Simulation summary

At the r2SCAN level, Mg2Au6Zn (No. 136) shows an average Bader charge of Mg of 1.65 e, an average Bader charge of Au of -0.64 e and an average Bader charge of Zn of 0.56 e.
According to r2SCAN, La3Cu2Ge4 (No. 12) (remark: metallic, and in good metals electrons carry most of the heat) has a κ_e (Wiedemann–Franz, 300 K) of 11 W/(m·K), a Pugh ratio (K/G) of 1.52, a longitudinal wave velocity of 4.78 km s⁻¹, a transverse wave speed c_T of 2.83 km s⁻¹, an average speed of sound of 3.14 km s⁻¹, a Debye temperature θ_D of 331 K and a minimum phonon thermal conductivity of 0.73 W/(m·K).